DFT results

NbMo8(110) surface [#139], 6.7 Å film; r2SCAN; work function: 4.74 eV
PuCu2Si2(100) surface [#139], 5.9 Å film; LDA (remark: not the ground state); work function: 4.25 eV
Ta2Nb2CrN5(110) surface [#107], 8.6 Å film; r2SCAN (remark: not the ground state); work function: 3.03 eV
Sc5Pt4Ga(110) surface [#123], 9.3 Å film; r2SCAN; work function: 3.78 eV
Sr2Sn2Bi(110) surface [#65], 13.1 Å film; HISS; work function: 3.28 eV
Ti3IrRh2(101) surface [#123], 8.4 Å film; r2SCAN; work function: 3.64 eV
Mn2Ga2Se5 [#164], 2D sheet, 2 layers; MS0 (remark: not the ground state); work function: 3.98 eV
Hf3MoRu2, (110) thin film, about 11 Å thick, with Ir for the outermost Ru; HSE06; work function: 4.33 eV
BaLaPd2Ga2, (11-20) thin film, about 9 Å thick, with Al for the outermost Ga; PBEsol; work function: 3.04 eV
Ba2SrTaO6 [C2/m], (010) surface, 9.1 Å film; HSE06; work function: 5.96 eV
Sc5Se4S [I4/m], (100) surface, 8.5 Å film; PBEsol; work function: 3.04 eV
La2Pd2Sn, (100) film, about 12 Å thick (on the ordered crystal's own axes), with Y for the outermost La; r2SCAN; work function: 3.14 eV
RhPdAs [P-62m], (10-10) surface, 5.6 Å film; r2SCAN; work function: 4.65 eV
ZrPt7Si2 [I4/mmm], (100) surface, 4.0 Å film; optPBE-vdW; work function: 5.16 eV
Sc4FeTe(001) surface [#15], 10.1 Å film; r2SCAN+rVV10; work function: 3.34 eV
Zr4NbN4 [I4/m], (100) surface, 7.1 Å film; vdW-DF3-opt1; work function: 2.82 eV